Computed values

Within optB88-vdW//rev-vdW-DF2, the reaction Mo((CH3)3CN)2(N(CH3)2)2(g) + 6 (CH3)3CNH2(g) → Mo(s) + 12 CH3CH2CH3(g) + 5 N2(g) (remark: this method missed its lab check, putting depositions too far uphill) is found to have a ΔE<sub>elec</sub> of reaction of -1.96 eV, a Gibbs free energy of reaction at 200 °C and 1 bar partial pressure of each gas of -10.10 eV, a Gibbs free energy of reaction at 300 °C and 1 bar partial pressure of each gas of -11.63 eV and a Gibbs free energy of reaction at 400 °C and 1 bar partial pressure of each gas of -13.13 eV. the reaction Ru(cod)(CO)3(g) + 1/9 (CH3)3CNH2(g) → Ru(s) + 59/18 CH3CCH(g) + 3/2 CO2(g) + 1/9 HCN(g) (cod: 1,5-cyclooctadiene) was studied in RPBE//rev-vdW-DF2 (remark: this method missed its lab check, putting depositions too far uphill), where its ΔE<sub>elec</sub> of reaction equals 3.85 eV, its Gibbs free energy of reaction at 200 °C and 1 bar partial pressure of each gas equals 0.39 eV, its Gibbs free energy of reaction at 300 °C and 1 bar partial pressure of each gas equals -0.26 eV and its Gibbs free energy of reaction at 400 °C and 1 bar partial pressure of each gas equals -0.91 eV.